Computed values

Calculations on Co3N [P6322] (-0.8% biaxial strain in the (10-10) plane) with PBEsol yield a lattice constant c of 4.239 Å, a density of 8.656 g/cm³, a mean distance to the nearest neighbour of 1.840 Å, a shortest distance from N to its first shell of neighbours of 1.838 Å, a longest distance from N to its first shell of neighbours of 1.846 Å and a strain normal to the (10-10) plane of 0.817 %. In experiments on unstrained Co3N (hexagonal close-packed), the density is 7.92 g/cm³. With r²SCAN, we obtain for YSc2In2N5 [R3m] (+0.5% uniaxial strain along [0001]) a volume of 13 Å³ per atom.